First-principles data

calcium iron platinum oxide (Ca$_{2}$FePtO$_{6}$) (P2$_{1}$/c, monoclinic) was studied in Boltzmann equation in r²SCAN+U (remark: without scattering by electrons or spins), where its lattice thermal conductivity anisotropy κ$_{max}$/κ$_{min}$ at room temperature (r2SCAN+U, BTE) equals 1.13, its lowest directional κ$_{L}$ at room temperature (r2SCAN+U, phonon BTE) equals 5.03 W m-1 K-1 and its average lattice thermal conductivity at room temperature (r2SCAN+U) equals 5.27 W m-1 K-1.
gadolinium molybdenum oxide (Gd$_{2}$MoO$_{6}$) (C2/c, monoclinic) was studied in Boltzmann equation in r²SCAN+U (remark: without scattering by spins), where its lattice thermal conductivity anisotropy κ$_{max}$/κ$_{min}$ at room temperature (r2SCAN+U, BTE) equals 1.42, its lowest directional κ$_{L}$ at room temperature (r2SCAN+U, phonon BTE) equals 2.32 W m-1 K-1, its κ$_{l}$,avg (300 K, phonon BTE, r2SCAN+U) equals 2.71 W m-1 K-1 and its r2SCAN+U direction-averaged lattice thermal conductivity κ$_{L}$ for 50 nm grains at room temperature equals 1.9 W m-1 K-1.